Formula & Symmetry & System & Method & Result \\
\hline
rhombohedral Nb$_{5}$Al$_{2}$C$_{3}$ & R-3m, #166 & - & PBE & electronic DOS in a window of about ±0.2 eV centered on the Fermi energy 0.327 states/eV per atom \\
MnP$_{2}$GeS$_{6}$ & - & 2D sheet & PBE & maximum site-projected spin moment 4.196 Bohr magnetons \\
rhombohedral AgCrSeTe & R3m, #160 & +3% biaxial (0001) strain at constant perpendicular cell length & r2SCAN & electronic DOS in a window of about ±0.2 eV centered on the Fermi energy 0.456 states/eV per atom; average Fermi velocity 3.682 10⁵ m/s; spin polarization near E$_{F}$ 97.69 %; maximum site-projected spin moment 3.466 Bohr magnetons \\
cubic scandium monoarsenide (ScAs) & Fm-3m, #225 & constrained to the ScP lattice & LAK & electronic DOS in a window of about ±0.2 eV centered on the Fermi energy 0.104 states/eV per atom \\
trigonal NbTa$_{2}$C$_{2}$Si & P-3m1, #164 & constrained to the ZrTa$_{2}$C$_{2}$Si lattice & PBEsol & electronic DOS in a window of about ±0.2 eV centered on the Fermi energy 0.582 states/eV per atom \\
A-type lanthanum sesquioxide & - & -1% axial strain in the [0001] direction & PBE+D3(BJ) & strain energy E$_{s}$ 0.452 meV/atom; uniaxial normal stress (compression negative) -0.893 GPa \\
trigonal Sc$_{2}$YN$_{3}$ & P-3m1, #164 & - & r2SCAN & calculated band gap E$_{g}$ 0.32 eV \\
tetragonal ZrPtSiP & P4/nmm, #129 & - & LDA & calculated band gap E$_{g}$ 0.00 eV \\